Task: estimate the optB88-vdW on rev-vdW-DF2 geometries result for an ordered monolayer of the phosphonic acid C10H6F17O3P (R-PO(OH)2 → RPO3* + H2, R = 1H,1H,2H,2H-perfluorodecyl) on clean Cu(111) (2.6 molecules per nm², 1 per cell) (remark: not checked against measurements; noisy by about 0.05 eV).
Answer: bare-substrate work function 5.09 eV

Q: What does r²SCAN on HSE06 geometries give for an Al substitutional on Si in α-quartz silicon dioxide (charge 0, spin 1/2, about C1 symmetry, nucleus: Si with 4 O at 1.59 to 1.67 Å, 1.67 Å from the atom with the most spin) (remark: HSE06, which gave the structure, may spread the hole too far; the isotropic part lacks core polarization)?
A: The isotropic hyperfine constant a(²⁹Si) is 26.6 MHz and the b(²⁹Si) (A∥ = a + 2b) is -0.53 MHz.

Q: What does RPBE//rev-vdW-DF2 give for cyclo[C(CH2)CHCHCHCH]* → cyclo[C(CH)CHCHCHCH]* + H* on Ni-terminated δ-Ni2Si(100) (axes b < a < c)?
A: The activation barrier relative to the adsorbed reactant is 1.35 eV and the saddle-point energy with respect to the gaseous reactant is 0.02 eV.

Q: What does transition-state theory on rev-vdW-DF2//r²SCAN+rVV10 (no better than guessing on published processes) give for the initial uptake of tetrakis(dimethylamido)molybdenum with no inhibitor on clean Pt(111) surface versus an a-SiO2 surface with 4.1 OH groups per nm² (precursor at 10 Pa) (remark: this method missed its lab check on sticking probabilities; first steps on ideal surfaces, not a film's selectivity; one patch of a glass that a learned potential made; the slab has a lower form; this approach missed its lab check on selectivity; uptake on Pt(111) may be too high; uptake on SiO2 may be too high)?
A: The log10 of the ratio of the uptake rate on Pt(111) to that on SiO2 at 150 °C is 0.0, the log10 of the ratio of the uptake rate on Pt(111) to that on SiO2 at 250 °C is 0.0 and the log10 of the ratio of the uptake rate on Pt(111) to that on SiO2 at 350 °C is 0.0.

Task: estimate the r2SCAN result for a pair made of an O interstitial and a C interstitial in diamond cubic elemental silicon (space group Fd-3m) (charge 0, Cs symmetry, local vibrational mode: the 5th highest of 5).
Answer: kinetic energy fraction of the mode localized on the larger contributor of the 2 Si neighbors at 1.78 Å from the defect C 0.20, kinetic energy fraction of the mode localized on the smaller contributor of the 2 Si neighbors at 1.78 Å from the defect C 0.20, fractional contribution of the defect's oxygen atom to the kinetic energy of the mode 0.19, fractional contribution to the mode kinetic energy from a Si neighbour 1.75 Å away from the O of the defect 0.14 and fractional contribution to the mode kinetic energy from a Si neighbour 1.76 Å away from the C of the defect 0.09

Task: estimate the r²SCAN-D4/SMD//B3LYP-D4 result for the rupture of the Si–O linkage of Si(OH)3-OH by HF acting together with H3O⁺ in water (3 further explicit waters, etchant at 1 mol/L, its parts already together, associative path) (remark: this method missed its lab check; the change with temperature is unreliable).
Answer: log₁₀(k_TST/s⁻¹) per bond (80 °C, [preassociated etchant] = 1 M) 3.3

Q: What does HSE06 give for one F atom replacing one O atom in a-InGaZnO4 (at an O site originally bonded to In at 2.06 Å, Zn at 2.16 Å, In at 2.21 Å, In at 2.24 Å) (remark: a learned potential made the glass; not checked against measurements; one site in one model; includes a lasting rearrangement of the glass)?
A: The (1+/1−) CTL below the CBM is -1.35 eV.

Task: estimate the r²SCAN+rVV10 result for monolayer WS2 on a polar monolayer of CuGaP2Se6 (2×2 on 1×1 cells, the polar layer strained to fit, the polar layer's dipole towards WS2, which lies on its side with the Cu) (remark: not checked against measurements).
Answer: interlayer binding energy 17.69 meV/Å², interlayer separation measured between the facing planes of atoms 3.390 Å, ΔV (vacuum above minus vacuum below) 0.301 V and net electron transfer from the polar layer into WS2 2.31 ×10¹² cm⁻²

Q: What does RPBE//rev-vdW-DF2 give for the MoNI(a) + H(a) → MoN(a) + HI(a) step on a β-Mo2N(001) slab with both Mo and N in the terminating layer (remark: this method puts whole depositions too far uphill)?
A: The reaction energy relative to isolated adsorbed species, without coadsorbate interactions is 2.61 eV.

Q: What does HSE06 give for N_O+F near the a-SiO2/a-InGaZnO4 interface (model 2) (3.5 Å into the amorphous InGaZnO4 from interface 1) (remark: one site in one model; a metastable level; includes a wider rearrangement of the stack; this method missed its lab check)?
A: The E_t − E_v (-1/-2), a-InGaZnO4 is 1.37 eV.

Task: estimate the r2SCAN result for an O atom (bonded to 1 In, 1 Ga and 2 Zn; 2.77 Å from the defect) at interstitial H (charge -1; as H on metal; nearest metals Ga at 1.7 Å, Zn at 1.7 Å, Ga at 2.5 Å, Zn at 2.7 Å and Ga at 3.0 Å) in amorphous oxide with a metal composition of In:Ga:Zn = 1:2:1 (remark: not checked against measurements; a learned potential made the glass; usually not the lowest form at this charge; includes a lasting rearrangement of the glass; without the cell's charged background, about 0.2 eV higher per unit of positive charge; with the core hole its sign may differ).
Answer: O 1s binding energy shift without final-state effects, relative to the O average in the defect-free film 0.17 eV and O 1s binding energy shift without final-state effects, relative to the same atom in the absence of the defect 0.20 eV

Task: estimate the LC-ωPBE-D3(BJ)/SMD//B3LYP-D4 result for the aqueous cleavage of the Si-Si bond of SiH2(OH)-SiH2CH3 (a cluster model of carbon-doped silicon) by OH⁻ (3 further explicit waters, etchant at 1 mol/L, associative path) (remark: this method missed its lab check).
Answer: Gibbs free energy of the reactant complex relative to the separated reactants at 25 °C -6.5 kJ/mol, first transition-state free energy referenced to the reactants at infinite separation (silicon–oxygen bond formation, 25 °C) 51.1 kJ/mol, Gibbs energy of the addition intermediate at 25 °C measured from the isolated reactants 22.8 kJ/mol, free energy of the second transition state (Si–Si bond breaking with hydrogen transfer) with respect to the isolated reactants at 25 °C 70.5 kJ/mol and Gibbs free energy change from the separated reactants to the product complex at 25 °C -100.3 kJ/mol

Q: What does r2SCAN give for B on C's site at the Si core of the basal 90° Shockley partial in SiC (space group P63mc) (4H polytype, Burgers vector 1/3⟨1-100⟩, line along ⟨11-20⟩, glide plane (0001), core structure: glide set, with the double-period reconstruction, one defect per 12.3 Å of line) (remark: this method missed its lab check in Si)?
A: The defect–dislocation binding energy at E_F = E_V + 0.48 eV, positive for attraction is 2.19 eV and the defect–dislocation binding energy at E_F = E_V + 2.4 eV, positive for attraction is 0.94 eV.

Q: What does scalar-relativistic ωB97M-V give for an isolated pair of neutral P and Cs atoms (lowest electronic state found, classical scattering by the repulsive part of the potential, by centre-of-mass energy) (remark: not checked against measurements)?
A: The transport cross-section σ_tr at E = 100 eV is 4.73 Å², the transport cross-section σ_tr at E = 300 eV is 2.75 Å², the transport cross-section σ_tr at E = 1000 eV is 1.34 Å² and the transport cross-section σ_tr at E = 3000 eV is 0.634 Å².

Task: estimate the r²SCAN+rVV10 result for one Ar atom in F-doped silicon oxide (SiOF) with 7 at.% F (amorphous Si36F8O68 model) (at one cell's lowest site, centred 3.35 Å from the nearest atom of the undisturbed glass, closest contact Ar to O 3.36 Å) (remark: not checked against measurements; the glass is a bond-switching model).
Answer: solution energy (relative to the free gas, negative if bound) -0.26 eV and ZPE term in the dissolution energy 0.01 eV

Task: estimate the rev-vdW-DF2 result for a single S-for-Ni substitution 2.1 Å under the mixed Al–Ni termination of NiAl(110).
Answer: height of S relative to the top atomic plane of the clean surface -1.61 Å, shift of S from its lattice site 0.54 Å, closest sulfur–nickel contact distance 2.45 Å, closest sulfur–aluminum contact distance 2.52 Å, Bader effective charge of S -1.47 e and maximum relaxation distance of any host atom 0.42 Å